Sn₂AuNi₃Sb (space group Cm) by AM05 → density of states within about 0.2 eV of the Fermi energy 0.477 states/eV per atom